First-principles data

DFT (r2SCAN) predicts that PbSnCa4O8 (P2/m, No. 10) (-3% biaxial strain in the (100) plane, other dimensions held) (remark: doubtful) has a directional harmonic mean hole mass ⟨1/m_h*⟩⁻¹ of 1.894 mₑ. PET-OMat-S (machine-learned potential) gives Cu3Ir (C2/m, No. 12) (remark: without LO-TO splitting) an ω_max(Γ) of 243 1/cm. DFT-PBE gives ordered Cd0.5Zn0.5WO4 (P2, No. 3) (remark: doubtful) a directional harmonic mean hole mass ⟨1/m_h*⟩⁻¹ of 1.106 mₑ. DFT-PBE predicts that GdVO4 (gadolinium orthovanadate) (I4_1/amd, No. 141) (+1% biaxial strain in the (110) plane) (remark: doubtful) has a directional harmonic mean hole mass ⟨1/m_h*⟩⁻¹ of 4.743 mₑ.